Simulation summary

compound & space group & case & method & remark & WF [eV] \\
\hline
titanium disilicide & - & film, in (001) orientation,, about 8 Å thick, with zirconium in place of the outermost titanium & DFT-LDA & - & 3.69 \\
Ru$_{2}$CuAl$_{6}$ intermetallic & C2/m, no. 12 & (1 0 0) surface, film 4.2 angstroms in thickness & r2SCAN meta-GGA & - & 3.61 \\
TiSnSe & P3m1 & (11-20) surface, 5.0 Å film & DFT-LDA & - & 4.38 \\
WMoS$_{2}$Te$_{2}$ & Pm, no. 6 & two-dimensional structure, 2-layer & DFT-LDA & - & 5.14 \\
FePtGa2 & P4/mmm & (110) surface, 6.3 Å film & GGA-PBEsol & doubtful & 4.99 \\
HfSeTe & P3m1, no. 156 & two-dimensional structure, 4-layer & PBE+D3(BJ) & doubtful & 4.85 \\
MoSSe & - & $\mathrm{Bi_{Mo}}$ center (next to 4 S and 2 Se) in a sheet, doped with 25% bismuth & r2SCAN meta-GGA & - & 5.51 \\
Cu3Al & Pmmn & (100) surface, 6.3 Å film & DFT-LDA & - & 5.02 \\